{"formula": "Cd3PbS3Te", "sg": "P3m1", "xc": "optB88-vdW", "mean atomic volume [Å³/atom]": 31}